Computed values

formula	system	theory	remark	activation energy of the defect's diffusivity (charge +1, 100 to 400 °C) [eV]	log10 of the diffusivity's Arrhenius prefactor in cm²/s (charge +1, 100 to 400 °C)
interstitial H in amorphous InGaZnO4 (cooled at 3 K/ps)	168-atom sample no. 8	r²SCAN + transition-state theory	a learned potential made the glass; the activation energy is too high, to judge by measurements	1.30	-1.6